Computed values

RbTlIn2I2Cl2 [P2/m]
functional: HSE06
E_form: -1.00 eV per atom

Ta3GaN [Cmcm]
functional: r²SCAN
E_form: -0.72 eV per atom

KRuS3 [R-3m]
functional: r²SCAN-L
E_form: -0.69 eV per atom

CsRbIn2As2O [Cm]
functional: rSCAN
remark: doubtful: it includes the strain energy of another functional's geometry
E_form: -0.91 eV per atom

Ga3Al3B2P8 [R3m]
functional: PET-OMat-S (machine-learned potential)
E_form: -0.32 eV per atom

IrNiCuAg4 [Cm]
functional: HSE06
E_form: 0.33 eV per atom

In3Ga3As2Sb4 [Cm]
functional: PBEsol+D3(BJ)
remark: doubtful: it includes the strain energy of another functional's geometry
E_form: -0.06 eV per atom

Na2LiRh3S6 [R-3]
functional: SOGGA
E_form: -0.81 eV per atom

Sc2IrNi3 [R-3m]
functional: PET-OMat-S (machine-learned potential)
E_form: -0.63 eV per atom

KNa7O4 [P3m1]
functional: HSE06
E_form: -1.03 eV per atom

trigonal bismuth trifluoride
functional: PBEsol
E_form: -2.42 eV per atom
observed: BiF3 (phase not stated): formation enthalpy -900 kJ/mol (298 K)

Ba3SiS2O3 [R3m]
functional: r²SCAN+D3(BJ)
E_form: -2.67 eV per atom

AuInSn [F-43m]
functional: HSE06
remark: doubtful: it includes the strain energy of another functional's geometry
E_form: -0.18 eV per atom

NbWS2Se2 [C2/m]
functional: HSE06+D3(BJ)
remark: doubtful: it includes the strain energy of another functional's geometry
E_form: -0.94 eV per atom

CoTa2Se6 [C2/m]
functional: rev-vdW-DF2
E_form: -0.61 eV per atom

Hf2Se3 [R-3]
functional: TM
remark: doubtful: it includes the strain energy of another functional's geometry
E_form: -1.30 eV per atom

Rh5Pd [P4/mmm]
functional: optPBE-vdW
remark: doubtful: it includes the strain energy of another functional's geometry
E_form: 0.04 eV per atom

RhPt4 [I4/m]
functional: LDA
remark: doubtful: it includes the strain energy of another functional's geometry
E_form: 0.02 eV per atom

Ir4Pt4Cu3Ni3 [P1]
functional: HSE06
remark: doubtful: it includes the strain energy of another functional's geometry
E_form: 0.07 eV per atom

La2Zr2O5Te2 [I4/mmm]
functional: PBEsol
E_form: -2.92 eV per atom

CaLa2Zn [P4mm]
functional: PET-MAD-S 1.6 (machine-learned potential)
E_form: -0.12 eV per atom

Ta2Ni5 [Ibam]
functional: r²SCAN
E_form: -0.25 eV per atom

Ti2Si [P-62m]
functional: MACE-MPA-0 (machine-learned potential)
E_form: -0.70 eV per atom

TiSn2Pt2Se10 [C2/m]
functional: HSE06+D3(BJ)
remark: doubtful: it includes the strain energy of another functional's geometry
E_form: -0.58 eV per atom

In2Ga2Te3S3 [Cm]
functional: LDA
E_form: -0.43 eV per atom

MnP-type palladium monosilicide
functional: OFR2
remark: doubtful: it includes the strain energy of another functional's geometry
E_form: -0.53 eV per atom
observed: formation enthalpy -57.7 kJ/mol, or -0.299 eV/atom (298 K)

ZrTi2Pt2NiGe3 [Cm]
functional: LDA
remark: doubtful: it includes the strain energy of another functional's geometry
E_form: -0.87 eV per atom

NiPd5Fe2 [I4/mmm]
functional: HSE06
remark: doubtful: it includes the strain energy of another functional's geometry
E_form: -0.31 eV per atom

Mg2Zr2Zn [I4/mmm]
functional: r²SCAN+D3(BJ)
E_form: -0.12 eV per atom

La3Al4Sn2 [C2/m]
functional: SevenNet-0 (machine-learned potential)
E_form: -0.60 eV per atom

Mg2La2BiSbO [Cmcm]
functional: HSE06
E_form: -1.41 eV per atom

HfTa4Ti3Si4 [Amm2]
functional: r²SCAN
E_form: -0.69 eV per atom